[OFR2] tetragonal Ba2Sr4TiO8 (I4/mmm) (remark: doubtful: it includes the strain energy of another functional's geometry): alloy formation enthalpy from the Fm-3m parent compounds Sr6TiO8 and Ba6TiO8 = 29.85 meV atom⁻¹
[HSEsol] orthorhombic Ba5SrTiO8 (Immm) (remark: doubtful: it includes the strain energy of another functional's geometry): alloy formation enthalpy from the Fm-3m parent compounds Sr6TiO8 and Ba6TiO8 = 11.18 meV atom⁻¹
[HSE] monoclinic Ba3Sr3TiO8 (C2/m) (remark: doubtful: two programs disagree under PBEsol): alloy formation enthalpy from the Fm-3m parent compounds Sr6TiO8 and Ba6TiO8 = 26.72 meV atom⁻¹